Mo3S8Ti in P-6m2
functional: LDA
DOS near EF (about ±0.4 eV): 0.140 states/eV per atom

MgZn2-type Be2Cr, -2.4% biaxial strain in the (10-10) plane
functional: r²SCAN
remark: doubtful
DOS near EF (about ±0.4 eV): 0.317 states/eV per atom

Al8C3N4 in R-3m, at 2.5 GPa
functional: GGA-PBEsol
DOS near EF (about ±0.4 eV): 0.093 states/eV per atom

NiIrCo in P3m1, +4.5% shear strain between [0001] and [11-20]
functional: GGA-PBE
remark: doubtful
DOS near EF (about ±0.4 eV): 1.351 states/eV per atom
largest single-site spin moment (m_max): 1.749 μ_B

MnPtGe in P63/mmc, spins alternating (0001) planes
functional: GGA-PBE
DOS near EF (about ±0.4 eV): 0.664 states/eV per atom
largest single-site spin moment (m_max): 3.645 μ_B
energy relative to the FM-initialized state: 56.38 meV per Mn atom

In3Sb3P4As2 in Cm
functional: PBE+D3(BJ)
DOS near EF (about ±0.4 eV): 0.214 states/eV per atom

As8NbTaW2 in Cm, -1% biaxial strain in the (100) plane
functional: GGA-PBEsol
DOS near EF (about ±0.4 eV): 0.327 states/eV per atom
strain energy: 3.417 meV/atom
average in-plane stress (tensile positive): -3.151 GPa

W3ReS4Se4 in P3m1
functional: r²SCAN+rVV10
DOS near EF (about ±0.4 eV): 0.225 states/eV per atom

HfS4V in P-3m1
functional: PW91
DOS near EF (about ±0.4 eV): 0.399 states/eV per atom
DOS spin polarization near EF: 69.56 %
largest single-site spin moment (m_max): 1.067 μ_B

NbW in Cmmm
functional: GGA-PBEsol
DOS near EF (about ±0.4 eV): 0.699 states/eV per atom

ordered FeAs0.5Sb0.5 in Amm2, +2% biaxial strain in the (001) plane
functional: GGA-PBEsol
DOS near EF (about ±0.4 eV): 1.006 states/eV per atom
DOS spin polarization near EF: -39.97 %
largest single-site spin moment (m_max): 1.372 μ_B
strain energy: 8.295 meV/atom
average in-plane stress (tensile positive): 4.218 GPa

CuInO in P2/c, +3% uniaxial strain along [100]
functional: GGA-PBEsol
DOS near EF (about ±0.4 eV): 0.244 states/eV per atom
strain energy: 0.899 meV/atom

Ir5Co3Al8 in Amm2, +2% biaxial strain in the (100) plane, other dimensions held
functional: GGA-PBE
DOS near EF (about ±0.4 eV): 0.323 states/eV per atom

AlB3N6Sc2 in P3m1
functional: r²SCAN+D3(BJ)
DOS near EF (about ±0.4 eV): 0.319 states/eV per atom

ordered TiGa0.5Al0.5 in Pmm2, +1.5% uniaxial strain along [100]
functional: LDA
DOS near EF (about ±0.4 eV): 0.788 states/eV per atom
strain energy: 1.737 meV/atom
tension-positive uniaxial stress: 2.562 GPa

ZrMn6Sn6 in P6/mmm
functional: r²SCAN
remark: doubtful: the average over energy may be far from the value at the Fermi level itself, and can even change the other way
DOS near EF (about ±0.4 eV): 0.507 states/eV per atom
DOS spin polarization near EF: 0.89 %

CNZr2 in Fd-3m
functional: GGA-PBEsol
DOS near EF (about ±0.4 eV): 0.251 states/eV per atom
relative energy E_rel (reference: R-3m ordering): 0.043 meV/atom

MoS2Se2Ti in P3m1, +0.5% uniaxial strain along [11-20]
functional: GFN1-xTB (tight binding)
remark: doubtful: it relaxed to a cell whose proportions differ from the given one's by over 8%
DOS near EF (about ±0.4 eV): 0.456 states/eV per atom
strain energy: 0.214 meV/atom
tension-positive uniaxial stress: 0.541 GPa

Hf3MoN6WZr in R3, +1.2% biaxial strain in the (0001) plane
functional: r²SCAN
DOS near EF (about ±0.4 eV): 0.413 states/eV per atom
strain energy: 4.955 meV/atom
average in-plane stress (tensile positive): 5.580 GPa

PdS2 in Pa-3, on the lattice of PdSe2
functional: r²SCAN+rVV10
DOS near EF (about ±0.4 eV): 0.604 states/eV per atom

InTl in Fd-3m
functional: GGA-PBEsol
DOS near EF (about ±0.4 eV): 0.539 states/eV per atom

V4SeTe7 in P3m1
functional: optB88-vdW
DOS near EF (about ±0.4 eV): 0.497 states/eV per atom
DOS spin polarization near EF: -10.51 %
largest single-site spin moment (m_max): 1.106 μ_B

CPbSiSn in Cm
functional: r²SCAN
DOS near EF (about ±0.4 eV): 0.312 states/eV per atom

N7Ti6Zr in C2/m
functional: GGA-PBEsol
DOS near EF (about ±0.4 eV): 0.404 states/eV per atom